Computed values

| crystal | space group | functional | total (electronic + ionic) dielectric constant |
|---|---|---|---|
| HfSnO4 | C2/c | DFT-PBEsol | 22.8 |